Crystal & Space group & Functional & Heat of formation [eV atom⁻¹] \\
\hline
Ir$_3$P$_2$ & P4/nmm & DFT (r2SCAN) & -0.37 \\
Ni$_2$NbSn & Fm-3m & DFT (r2SCAN) & -0.20 \\
ThCuPO & P4/nmm & r2SCAN+rVV10 & -2.21 \\
Ba$_3$Al$_2$Ge$_2$ & Immm & DFT (r2SCAN) & -0.59 \\